DFT results

[DFT-r2SCAN] Li₂TaNbO₆ in Amm2, under biaxial strain of +1% in the (001) plane, other dimensions fixed: calculated smallest direct gap = 3.976 eV